DFT results

DFT-PBEsol predicts that Al1 Ba1 In1 Pd2 (P4/nmm, no. 129) has a formation energy from the elements of -0.65 eV per atom. DFT-r2SCAN gives the (11-20) surface of Zn3Al (R-3m) (7.0 Å film) a surface formation energy of 0.86 J m⁻². DFT-r2SCAN predicts that Zn at the Si position (site 2 of 2) in 4H-silicon carbide (P63mc, no. 186) (sublattice concentration 1/16) has a cell length a of 3.084 Å, a c lattice constant of 10.16 Å, an average distance from the dopant site to its 4 nearest neighbors of 2.039 Å and a relative change in volume per atom of 1.304 %. GAM gives the (100) facet of Ag3 P1 Te4 (Pmn21, no. 31) (thickness t = 8.7 Å) a valence band maximum below the vacuum level of 4.42 eV. rev-vdW-DF2 predicts that the (110) facet of Mo1 Rh4 (I4/m, no. 87) (thickness t = 12.8 Å) has a calculated E_gap of 0.00 eV. rVV10 gives a neutral missing Hf atom in H2 Hf1 Se1 (R-3m, no. 166) (32-atom simulation cell) (remark: doubtful: the moment doesn't fit the electron count, so bands are partly filled on this k-mesh) a total magnetic moment per cell of 0.864 μ_B and a largest local magnetic moment (spin contribution) of 0.357 μ_B. DFT-PBEsol gives Bi substituting for Ti (site 1 of 2) in Hf2ZrTi2S10 (P3m1) (1 in 6) (remark: doubtful: it includes the strain energy of another functional's geometry) a substitution energy E_sub of 3.94 eV. DFT-HSE06 gives a neutral Hg-on-Na antisite defect in Br4 Hg1 Na2 (Cmmm, no. 65) (28-atom simulation cell) a calculated largest eigenvalue gap in the neighborhood of the Fermi level of 1.729 eV, a calculated energy gap between occupied and unoccupied states of 0.696 eV, a total magnetic moment per cell of 1 μ_B and a largest local magnetic moment (spin contribution) of 0.471 μ_B. DFT-HSE06 predicts that the (100) surface of Y4AsTe3 (I4/mmm) (15.0 Å film) (remark: doubtful: it includes the strain energy of another functional's geometry) has a surface formation energy of 0.42 J m⁻². r²SCAN50 predicts that In2Ga2S3Se (R3m) has a calculated largest eigenvalue gap in the neighborhood of the Fermi level of 3.992 eV and a calculated energy gap between occupied and unoccupied states of 3.992 eV. DFT-r2SCAN gives double perovskite Cs2AgAuCl6 (I4/mmm, no. 139) a formation energy from the elements of -1.32 eV per atom. mBEEF gives a neutral missing Pt atom (site 2 of 4) in Bi1 In2 Pt9 (P4/mmm, no. 123) (24-atom simulation cell) a DOS within ~0.4 eV of EF of 0.454 states/eV per atom. DFT-PBEsol gives ScCo6Ge6 (P6/mmm) a DOS within ~0.4 eV of EF of 0.689 states/eV per atom. DFT-r2SCAN predicts that a neutral missing N atom (site 1 of 2) in Hf5 N6 Sc1 (C2/m, no. 12) (36-atom simulation cell) has an average outward displacement of the defect's nearest neighbors of 0.030 Å and a largest atomic shift in the host crystal of 0.043 Å. DFT-PBEsol gives a (111)-oriented film of Pd3 V1 (film thickness ~11 Å) a net magnetization of 0.24 μB/atom. DFT-HSE06 predicts that B3 C2 Nb1 Zr5 (C2/m, no. 12) has a calculated E_gap of 0.00 eV. DFT-HSE06 gives Cr at the vanadium position in V2 W1 (I4/mmm, no. 139) (sublattice concentration 1/18) a DOS within ~0.4 eV of EF of 0.943 states/eV per atom. vdW-DF2 predicts that the (101) surface of TiAu2 (I4/mmm) (15.8 Å film) (remark: doubtful: it includes the strain energy of another functional's geometry) has a surface formation energy of 1.44 J m⁻². DFT-PBEsol gives Se at the Br position (next to 2 Lu) in a sheet of Br2 Lu1 S2 Sc1 (sublattice concentration 1/12) a substitution energy E_sub of 2.66 eV. DFT (LDA) gives In1 Sb1 Se3 (Cmc21, no. 36) (remark: doubtful: it includes the strain energy of another functional's geometry) a formation energy from the elements of -0.35 eV per atom. mBEEF predicts that Zn at the Cd position in Ag1 Cd1 Cs1 Te2 (I-4m2, no. 119) (sublattice concentration 1/5) has a substitution energy E_sub of 0.22 eV. MACE-MPA-0 (machine-learned potential) predicts that Ni at the vanadium position in C1 N2 Ti2 V1 (I4/mmm, no. 139) (sublattice concentration 1/5) has a substitution energy E_sub of 3.46 eV. r²SCAN+rVV10 gives ordered Cd0.5Hg0.5S (Pmc21, no. 26) an atomic volume of 25.3 Å³ per atom. DFT (LDA) gives Ni substituting for Si in Y5Si3 (P63/mcm) (1 in 12) a DOS within ~0.4 eV of EF of 0.767 states/eV per atom.